Computed values

* m-HfO2, La(Hf)-H(i), charge +1, spin 1/2, about C1 symmetry, nucleus: Hf with 7 O at 2.03 to 2.23 Å, 3.1 Å from the atom with the most spin: PBEsol on HSE06 geometries (remark: the isotropic part lacks core polarization) ¹⁷⁷Hf Fermi contact hyperfine interaction -6.97 MHz, axial part (A∥ − A_iso)/2 of the ¹⁷⁷Hf hyperfine tensor -0.26 MHz